Computed values

## Y₂ScVO₆ [R3, #146]
r²SCAN+U results
formation enthalpy: -3.56 eV/atom